{"compound": "BaPd2Zn3", "space_group": "P6/mmm", "method": "DFT-r2SCAN", "net magnetic moment [μB per atom]": 0.0}
{"compound": "ScInS3", "space_group": "Cmc21", "method": "optB86b-vdW", "net magnetic moment [μB per atom]": 0.0}
{"compound": "Sc₂SbTe", "space_group": "#166", "method": "DFT-r2SCAN", "net magnetic moment [μB per atom]": 0.0}
{"compound": "YWB₄", "space_group": "#55", "method": "DFT-r2SCAN", "net magnetic moment [μB per atom]": 0.0}
{"compound": "La8Bi3Sb3", "space_group": "C2", "method": "DFT-r2SCAN", "net magnetic moment [μB per atom]": 0.3}
{"compound": "Re₂Fe₇", "space_group": "#12", "method": "DFT-r2SCAN", "net magnetic moment [μB per atom]": 1.8}
{"compound": "Ba₁₆CdMn₇I₄₈", "space_group": "#2", "method": "r2SCAN+U+rVV10", "remark": "the magnetic order is undecided", "net magnetic moment [μB per atom]": 0.1}
{"compound": "Zr₂₃TaN₁₂", "space_group": "#25", "method": "DFT-r2SCAN", "net magnetic moment [μB per atom]": 0.0}
{"compound": "MgTi₅O₁₀", "space_group": "#4", "method": "r2SCAN+U", "net magnetic moment [μB per atom]": 0.0}
{"compound": "BaNiSn3", "space_group": "I4mm", "method": "DFT-r2SCAN", "net magnetic moment [μB per atom]": 0.0}
{"compound": "Tb₄GaS₃", "space_group": "#221", "method": "DFT-r2SCAN", "remark": "4f moments left out", "net magnetic moment [μB per atom]": 0.0}
{"compound": "KPrTiO₄", "space_group": "#113", "method": "DFT-r2SCAN", "remark": "4f moments left out", "net magnetic moment [μB per atom]": 0.0}
{"compound": "Y₃GaSi₃", "space_group": "#44", "method": "DFT-r2SCAN", "net magnetic moment [μB per atom]": 0.0}
{"compound": "YTa₃N₆", "space_group": "#11", "method": "r2SCAN+rVV10", "net magnetic moment [μB per atom]": 0.0}
{"compound": "orthorhombic yttrium manganite", "space_group": "#62", "method": "r2SCAN+U", "net magnetic moment [μB per atom]": 0.8, "measured": "YMnO3 (hexagonal, P63cm): saturation moment per atom = 0.04 μB (in a saturating field, average per Mn over oxygen-deficient strained film on Al2O3 with coexisting ferromagnetic and antiferromagnetic regions, SQUID magnetometry)"}
{"compound": "Y₃Ni₃Zn", "space_group": "#63", "method": "DFT-r2SCAN", "net magnetic moment [μB per atom]": 0.0}